First-principles data

Within PBEsol (partly with r²SCAN force constants) + T-matrix and Boltzmann transport, Mn_{In} in c-indium oxide (site In (C2), q = +1, 3 unpaired electrons, free-carrier scattering off, N_def = 1×10²⁰/cm³) (remark: the same calculation in r2SCAN missed its lab check on dopants that give free carriers; leaves out scattering by the defect's spin or reorientation) is found to have a LTC at 300 K with the defect modelled solely by its mass difference ΔM of 12.5 W m-1 K-1.

Vanadium substituting for Ga in β-gallium oxide (1×10²⁰ cm⁻³ defects of charge +2 on octahedral gallium sites, free-carrier scattering omitted, a axis longest and b shortest) was studied in HSE06 (partly with r²SCAN force constants) + T-matrix and Boltzmann transport (remark: the same calculation in r2SCAN missed its lab check on dopants that give free carriers; the defect's scattering is probably a little low; the change in the bonds probably reaches beyond the atoms calculated), where its lattice thermal conductivity along the a axis at 300 K equals 10.0 W m-1 K-1, its lattice thermal conductivity along the b axis at 300 K equals 15.3 W m-1 K-1 and its κph (⊥ ab, T = 300 K) equals 13.3 W m-1 K-1.